Computed values

Ir7NiSn3Ge (Cm) | SevenNet-l3i5 (machine-learned potential) | shear sound speed (polycrystalline): 1.676 km s⁻¹ | Debye temperature from elastic constants: 224.6 K
tetragonal Cr7 Mo4 Ta2 V2 W1 (I-42m) | MACE-MPA-0 (machine-learned potential) | shear sound speed (polycrystalline): 3.014 km s⁻¹ | Debye temperature from elastic constants: 416.7 K